First-principles data

r2SCAN+rVV10 predicts that K2Pt in No. 140 has a net moment of 0.08 μB per atom.

r2SCAN meta-GGA gives As6Sn2Sr5 in No. 55 a net moment of 0.00 μB per atom.

r2SCAN+rVV10 predicts that hexagonal BaSe3Zr in No. 194 has a net moment of 0.00 μB per atom.

r2SCAN+rVV10 predicts that CaP2Se6V in No. 163 (remark: the magnetic order is undecided) has a net moment of 0.00 μB per atom.

r2SCAN meta-GGA gives Ca2FN in No. 227 a net moment of 0.00 μB per atom.

r2SCAN meta-GGA predicts that rock-salt SeTh has a net moment of 0.00 μB per atom.

r2SCAN meta-GGA gives AgF5LuNa in No. 6 a net moment of 0.00 μB per atom.

DFT (PBE) predicts that Ag2La3Mg3Zn in No. 189 has a net moment of 0.00 μB per atom.